FeCo2B (Pnma), (210) face by r²SCAN → vacuum work function 4.36 eV
Sc2In4O9 (P-3c1), (0001) face by r2SCAN+U → specific surface energy 1.37 J/m^2
Ta3W6Mo (P4/mmm) by r²SCAN → average volume per atom 16.4 Å³/atom
Zr4SiN2 (Cmcm), He in an interstitial position (He_i) by r²SCAN → binding energy of a single interstitial He atom -3.06 eV, excess volume of the cell with one added He atom over the pristine cell 5.4 Å³, ΔM_tot of the cell on adding one He atom 0.00 μ_B
BaCu2GeS4 (P3121) by a calculation of effective masses (r2SCAN on HSE06's structure, without spin-orbit coupling) → electron DOS mass 0.23 m₀, hole DOS mass 1.59 m₀, average hole effective mass 1.31 m₀, closest approach in energy of the next band to the lowest conduction band in the vicinity of the CBM 0.54 eV, effective electron mass mn* in the direction of lowest mass 0.24 m₀, m*e along the heaviest axis 0.25 m₀
MgIn2GeN4 (I-42m) by r2SCAN+rVV10 → B0 152 GPa
GdBiBr6 (C2) by r2SCAN+rVV10 → shear modulus 6 GPa, Young's modulus 15 GPa
ZrPd7As2 (I4/mmm), (001) face by the study of adsorption in BEEF-vdW (on RPBE's structures) → Bayesian error estimate σ for the adsorption energy of hydrogen (BEEF-vdW) 0.11 eV, σ(E_ads) of CO from the BEEF-vdW ensemble 0.18 eV, σ_BEEF-vdW(ΔE_ads(H) − ΔE_ads(CO)) 0.13 eV
Ba7Al10 (R-3m) by r²SCAN (remark: the magnetic order is undecided) → net magnetization 0.04 μ_B/atom
Li3MgAg6 (P21/m), (10-2) face by r²SCAN → specific surface energy 0.81 J/m^2
NbO(AsO4) (P4/n) by r²SCAN → enthalpy of formation -2.11 eV atom⁻¹
RbCu2I3 (Pnma) by r²SCAN → calculated density 4.75 g cm⁻³, energy above the lowest-energy combination of other phases 3 meV per atom, atomisation energy per atom 2.77 eV atom⁻¹
In32CAs28P4 (P2), no spin by r2SCAN+rVV10 → calculated density 5.47 g cm⁻³, atomisation energy per atom 3.24 eV atom⁻¹, total density of states (TDOS) at EF 0.012 per eV per atom
SrCa3Ti4O12 (Pm) by r²SCAN → average volume per atom 11.4 Å³/atom
Cs3Eu4CdMo8O32 (P1) by r²SCAN (remark: the magnetic order is undecided) → maximum magnetic moment on an individual atom 6.13 μ_B, magnetization 0.37 T, magnitude of the spin polarisation of the Fermi-level density of states 100 %, magnetic energy difference ΔE = E_other − EFM (lowest-energy other order) 0.0 meV per magnetic atom
orthorhombic MgSiN2, (100) face by r²SCAN → E_vac − E_VBM 4.91 eV
LaGaBi2 (P6/mmm) by r2SCAN+rVV10 (remark: with most of the surface rearranged) → elongation of the Wulff shape 1, particle flatness (Wulff model) 1.139, percentage area of the main crystallographic form in the equilibrium habit 38 %, mean specific surface energy of the Wulff polyhedron 0.85 J/m^2, formation energy of a 5 nm nanoparticle -0.502 eV atom⁻¹, equilibrium morphology sphericity 0.96
GaAlAsP (I212121) by r²SCAN → calculated density 3.90 g cm⁻³, energy above the lowest-energy combination of other phases 19 meV per atom, atomisation energy per atom 3.75 eV atom⁻¹
CaAl2O4 (P21/m) by r2SCAN, of the electrons alone, at long wavelengths → Δn 0.020, optical refractive index 1.756 [expt.: CaAl2O4 (P21/c): size of the birefringence 0.02 (single crystal, at 589 nm), refractive index 1.643 (at 589 nm)]
MoMn2P12 (C2/c) by r2SCAN+rVV10 → net magnetization 0.00 μ_B/atom
CdGa2Se2 (R-3m) by HSE06 → calculated minimum direct band gap 0.89 eV
Cu4CdZnSn2S8 (P-42m) by r²SCAN → average volume per atom 20.5 Å³/atom
Na2HfTe3 (C2/m) by r2SCAN+rVV10 → calculated Eg 1.20 eV
cubic CsCaBr3 by r2SCAN+rVV10 → enthalpy of formation -2.25 eV atom⁻¹